formula, space group, system, theory, remark, result
rhombohedral Pd2CuSn4, R-3m, "biaxial ε_∥ = -0.8%, (10-10) plane", HSE12, -, theoretical E_gap 0.00 eV
Ru5Al, P-62m, on the lattice of Cu5Al, HSE12s, -, theoretical E_gap 0.00 eV
orthorhombic RbLi2F3, Immm, -, HSE06, -, ΔH_f -2.93 eV atom⁻¹
tetragonal CuAg2SnTe4, I-42m, -, LDA, doubtful: it includes the strain energy of another functional's geometry, ΔH_f -0.03 eV atom⁻¹